DFT results

Task: estimate the SevenNet-0 (machine-learned potential) result for ZrNbN₂ [P4/mmm] (applied [110]–[001] shear of +3.38%).
Answer: strain energy per atom 1.444 meV/atom and τ 1.186 GPa

Q: What does r²SCAN give for PdIr₇Si₄ [I4̄2m]?
A: The volume is 15 Å3/atom.

Task: estimate the GGA-PBEsol result for MgLaCuP2 [P3m1] (-2.4% biaxial strain in the (11-20) plane).
Answer: volume 19 Å3/atom

Task: estimate the HSE result for AuCuCoSn [P3m1].
Answer: lowest optical-branch frequency at the BZ center (negative for an imaginary mode) 95.43 cm-1

Q: What does r²SCAN+D3(BJ) give for LaY2LuO6 [P3m1]?
A: The lowest optical-branch frequency at the BZ center (negative for an imaginary mode) is 69.92 cm-1, the average high-frequency dielectric constant is 4.265, the orientationally averaged refractive index in the long-wavelength limit is 2.065 and the linear birefringence (e-ray index minus o-ray index) is -0.039.

Task: estimate the HSE result for ZrSnO₄ [Pc].
Answer: volume 12 Å3/atom

Q: What does LDA give for Hf₂SSe₂Te [P3m1]?
A: The formation enthalpy is -1.3 eV atom⁻¹.

Task: estimate the PET-MAD-S 1.6 (machine-learned potential) result for La₇In [Fm3̄m].
Answer: lowest optical-branch frequency at the BZ center (negative for an imaginary mode) -41.51 cm-1

Q: What does r²SCAN give for HfVSn [I4/mmm]?
A: The mass density is 10.06 g/cm^3, the average nearest-neighbor distance ⟨d_NN⟩ is 2.788 Å, the unit-cell parameter a is 3.923 Å, the c-axis length is 14.93 Å and the average distance from the V site to its 12 nearest neighbors is 2.928 Å.

Task: estimate the AM05 result for HfZr₃N [Pm3̄m].
Answer: D(E) averaged from about 0.2 eV below to about 0.2 eV above E_F 0.862 states/eV per atom

Task: estimate the MACE-MPA-0 (machine-learned potential) result for YNiHgGe₂ [I4̄m2] (+0.75% (001) biaxial strain).
Answer: lowest optical-branch frequency at the BZ center (negative for an imaginary mode) -46.95 cm-1

Q: What does HISS give for MnFeZn₄ [P4/mmm]?
A: The D(E) averaged from about 0.2 eV below to about 0.2 eV above E_F is 0.212 states/eV per atom, the spin polarization P close to the Fermi level is -11.60 % and the maximum local spin moment is 4.337 μB.